Calculated properties

hexagonal PdRaO3 [P63mc], Co replacing Pd, 1 out of 6 by DFT (PBEsol) (remark: doubtful) -> substitution energy -1.5 eV
monoclinic Zr2HfCa3N6 [C2/m], S replacing N (next to 3 Ca, 2 Hf and 1 Zr), 1 out of 18 by hybrid DFT (HSE06) (remark: doubtful: it includes the strain energy of another functional's geometry) -> substitution energy 0.4 eV
tetragonal ZnHg2CdS4 [I-42m], Ga replacing Zn, 1 out of 4 by DFT (r2SCAN) -> substitution energy 0.8 eV
tetragonal ZnAu2Sc2Mg3 [P-4m2], Ga replacing Zn, 1 out of 4 by DFT (r2SCAN) -> substitution energy -0.4 eV
orthorhombic CuYO3 [Pnma], Ba replacing Y, 1 out of 8 by PET-OMat-S+D3(BJ) (machine-learned potential) -> substitution energy 4.8 eV
gamma titanium aluminide, Cd replacing Al, 1 out of 16 by MACE-MPA-0 (machine-learned potential) -> substitution energy 1.0 eV
Cd5ZnS5Te [P3m1], Tl substituting for Cd (site 3 of 5), 1 in 20 by DFT (PBEsol) -> substitution energy 1.5 eV
fluorite-type Sn2Pt, Sc replacing Sn, 1 out of 16 by DFT (PBEsol) (remark: doubtful) -> substitution energy -1.7 eV